Computed values

r2SCAN meta-GGA gives AgAlCuGaTe4 [C2] an enthalpy of mixing ΔH_mix from the I-42m end members Cu2GaAlTe4 and Ag2GaAlTe4 of 3.554 meV/atom.